{"compound": "MoOCl4(ads) → MoCl4(ads) + O(ads) on Mo(110) at a Zn precoverage of 14.3 nm⁻²", "system": "cell cross-section 1.12 nm^2", "method": "optB88-vdW//rev-vdW-DF2", "remark": "the same calculation in rev-vdW-DF2 missed its lab check on clean surfaces' barriers; only an estimate, as no saddle converged; it binds differently on the clean surface", "ΔE_a,app (covered − clean), with gas-phase reference states [eV]": 4.82}
{"compound": "the reaction Ir(CH2CHCH2)3* → Ir(CH2CHCH2)2(CH2CHCH)* + H* on Ir(211) precovered with 7.7 O per nm²", "system": "1.82 nm² cell", "method": "RPBE//rev-vdW-DF2", "remark": "it binds differently on the clean surface", "ΔE_a,app (covered − clean), with gas-phase reference states [eV]": 4.91}
{"compound": "reaction Rh(acac)(cod)* → Rh(cod)* + acac* on Rh(111) precovered with 4.5 C2H5 per nm²", "system": "1.57 nm² cell, acac: acetylacetonate, cod: 1,5-cyclooctadiene", "method": "optB88-vdW//rev-vdW-DF2", "remark": "the same calculation in rev-vdW-DF2 missed its lab check on clean surfaces' barriers; the barrier may be too high, as the path starts above the reactants' lowest state; it binds differently on the clean surface; the clean surface's value is doubtful", "ΔE_a,app (covered − clean), with gas-phase reference states [eV]": 3.01}
{"compound": "reaction NiCp(NO)* → Ni(NO)* + (Cp)* on Ni/Si-terminated NiSi(111) precovered with 7.8 Ni per nm²", "system": "cell cross-section 1.16 nm^2", "method": "rev-vdW-DF2", "remark": "this method missed its lab check on clean surfaces' barriers; it binds differently on the clean surface", "ΔE_a,app (covered − clean), with gas-phase reference states [eV]": -1.15}
{"compound": "reaction Ru(tmm)(CO)3* → Ru(CO)3* + tmm* on Al-terminated RuAl(100) precovered with 5.0 C2H5 per nm²", "system": "1.61 nm² cell, tmm: trimethylenemethane", "method": "rev-vdW-DF2", "remark": "this method missed its lab check on clean surfaces' barriers; DFT didn't follow the whole path; it binds differently on the clean surface; the clean surface's value is doubtful", "ΔE_a,app (covered − clean), with gas-phase reference states [eV]": 2.62}
{"compound": "reaction Al(CH3)2Cl* → Al(CH3)2* + Cl* on Al-terminated γ-TiAl(110) precovered with 6.6 I per nm²", "system": "cell cross-section 1.37 nm^2", "method": "r2SCAN+rVV10//rev-vdW-DF2", "remark": "the same calculation in rev-vdW-DF2 missed its lab check on clean surfaces' barriers; the surface itself rearranges; the layer rearranges into a higher form than its reference, and a lower one may exist; may include a further rebuilding of the surface; the slab's lower magnetic state isn't used; it binds differently on the clean surface", "ΔE_a,app (covered − clean), with gas-phase reference states [eV]": 1.12}
{"compound": "H2 dissociation (H2* → 2 H*) on Ru(10-15) with 2.4 preadsorbed acac ligands per nm²", "system": "1.69 nm² cell, acac: acetylacetonate", "method": "r2SCAN+rVV10//rev-vdW-DF2", "remark": "the same calculation in rev-vdW-DF2 missed its lab check on clean surfaces' barriers; the clean surface's cell may differ in width", "ΔE_a,app (covered − clean), with gas-phase reference states [eV]": 0.09}
{"compound": "SiH2Cl2* dissociation into SiH2Cl* and Cl* on the Si-terminated (112) surface of tetragonal WSi2 with 18.5 preadsorbed W atoms per nm²", "system": "cell cross-section 1.24 nm^2", "method": "rev-vdW-DF2", "remark": "this method missed its lab check on clean surfaces' barriers; the layer is metastable; only an estimate, as no saddle converged; it binds differently on the clean surface; further bonds break past the saddle", "ΔE_a,app (covered − clean), with gas-phase reference states [eV]": -3.89}
{"compound": "H elimination from the cod ligand, Cu(hfac)(cod)* → Cu(cyclo[CCH2CH2CHCHCH2CH2CH])(hfac)* + H*, on Al-terminated θ-CuAl2(001) at a CH3CH(CH2)CH3 precoverage of 1.6 nm⁻²", "system": "1.83 nm² cell, cod: 1,5-cyclooctadiene, hfac: hexafluoroacetylacetonate", "method": "r2SCAN+rVV10//rev-vdW-DF2", "remark": "the same calculation in rev-vdW-DF2 missed its lab check on clean surfaces' barriers; the layer has a lower arrangement that the search missed; the barrier may be too high, as the path starts above the reactants' lowest state; the barrier may be too low, as DFT didn't follow the whole path; the clean surface was searched harder than the layer; the clean surface's value is doubtful; it binds differently on the clean surface", "ΔE_a,app (covered − clean), with gas-phase reference states [eV]": -0.82}
{"compound": "reaction TaF5* → TaF4* + F* on Si-terminated TaSi2(10-12) precovered with 3.9 N(CH3)2 per nm²", "system": "cell cross-section 1.53 nm^2", "method": "r2SCAN+rVV10//rev-vdW-DF2", "remark": "the same calculation in rev-vdW-DF2 missed its lab check on clean surfaces' barriers; the layer rearranges into a higher form than its reference, and a lower one may exist; it binds differently on the clean surface", "ΔE_a,app (covered − clean), with gas-phase reference states [eV]": 0.81}
{"compound": "the reaction NbCl5* → NbCl4* + Cl* on Si-terminated NbSi2(10-12) precovered with 7.8 Cl per nm²", "system": "1.53 nm² cell", "method": "rev-vdW-DF2", "remark": "this method missed its lab check on clean surfaces' barriers; the layer has a lower arrangement that the search missed; the saddle has no imaginary mode on a rigid slab; the surface itself rearranges; the layer rearranges into a higher form than its reference, and a lower one may exist; it binds differently on the clean surface", "ΔE_a,app (covered − clean), with gas-phase reference states [eV]": 4.12}
{"compound": "CNH* → CN* + H* elementary reaction on Si-terminated IrSi ((011) facet, axes b < a < c) with an Si precoverage of 15.3 per nm²", "system": "cell cross-section 1.57 nm^2", "method": "RPBE//rev-vdW-DF2", "remark": "the barrier may be far too high, as the path may not begin at the reactant's lowest pose; the layer is metastable", "ΔE_a,app (covered − clean), with gas-phase reference states [eV]": -0.29}
{"compound": "Ni(CO)* → Ni* + CO* step on a NiSi2(111) surface terminated by Si and precovered with 10.4 Si atoms per nm²", "system": "cell cross-section 1.15 nm^2", "method": "optB88-vdW//rev-vdW-DF2", "remark": "the same calculation in rev-vdW-DF2 missed its lab check on clean surfaces' barriers; the surface itself rearranges; it binds differently on the clean surface; the clean surface's value is doubtful", "ΔE_a,app (covered − clean), with gas-phase reference states [eV]": 0.24}
{"compound": "reaction Sc(MeCp)3* → Sc(cyclo[C(CH2)CHCHCHCH])(MeCp)2* + H* on Al/Sc-terminated Al3Sc(111) precovered with 6.9 H per nm²", "system": "cell cross-section 2.03 nm^2", "method": "rev-vdW-DF2", "remark": "this method missed its lab check on clean surfaces' barriers; the barrier may be too high, as the path starts above the reactants' lowest state; the search may have missed a lower arrangement of the layer", "ΔE_a,app (covered − clean), with gas-phase reference states [eV]": 0.58}
{"compound": "reaction MoI4* → MoI3* + I* on Si-terminated Mo3Si(110) precovered with 3.7 N(CH3)2 per nm²", "system": "cell cross-section 1.35 nm^2", "method": "optB88-vdW//rev-vdW-DF2", "remark": "the same calculation in rev-vdW-DF2 missed its lab check on clean surfaces' barriers; the barrier may be too high, as the path starts above the reactants' lowest state; the layer rearranges into a higher form than its reference, and a lower one may exist; the search may have missed a lower arrangement of the layer", "ΔE_a,app (covered − clean), with gas-phase reference states [eV]": 3.11}
{"compound": "reaction HI* → H* + I* on Al/Ir-terminated IrAl(110) precovered with 4.9 I per nm²", "system": "cell cross-section 1.02 nm^2", "method": "RPBE//rev-vdW-DF2", "remark": "the clean surface's value is doubtful", "ΔE_a,app (covered − clean), with gas-phase reference states [eV]": 0.47}
{"compound": "reaction H2* → 2 H* on Al-terminated Al3Ti(110) precovered with 3.6 N(CH3)2 per nm²", "system": "cell cross-section 1.4 nm^2", "method": "RPBE//rev-vdW-DF2", "remark": "DFT didn't follow the whole path; the clean surface's value is doubtful", "ΔE_a,app (covered − clean), with gas-phase reference states [eV]": 0.12}
{"compound": "the reaction Si2Cl6* → 2 SiCl3* on Si-terminated CoSi2(111) precovered with 2.7 (EtCp) per nm²", "system": "1.49 nm² cell", "method": "rev-vdW-DF2", "remark": "this method missed its lab check on clean surfaces' barriers; only an estimate, as no saddle converged; the clean surface's cell may differ in width; the clean surface's value is doubtful; it binds differently on the clean surface", "ΔE_a,app (covered − clean), with gas-phase reference states [eV]": 1.16}
{"compound": "reaction Ti(N(CH3)2)3(Cp)* → Ti(cyclo[CCHCHCHCH])(N(CH3)2)3* + H* on Si-terminated C54-TiSi2(111) precovered with 2.8 (Cp) per nm²", "system": "cell cross-section 1.82 nm^2", "method": "rev-vdW-DF2", "remark": "this method missed its lab check on clean surfaces' barriers; the clean surface was searched harder than the layer; it binds differently on the clean surface", "ΔE_a,app (covered − clean), with gas-phase reference states [eV]": 1.25}
{"compound": "reaction SiH3CH3* → CH3* + SiH3* on Ni-terminated δ-Ni2Si(100) (axes b < a < c) precovered with 5.7 Cl per nm²", "system": "cell cross-section 1.05 nm^2", "method": "optB88-vdW//rev-vdW-DF2", "remark": "the same calculation in rev-vdW-DF2 missed its lab check on clean surfaces' barriers; the layer rearranges into a higher form than its reference, and a lower one may exist; the barrier may be too low, as DFT didn't follow the whole path; the clean surface's value is doubtful", "ΔE_a,app (covered − clean), with gas-phase reference states [eV]": 0.57}